Simulation summary

tetragonal LaNi2Ge2 (100) surface (I4/mmm, no. 139), 8.3 Å film
functional: r2SCAN
work function: 3.94 eV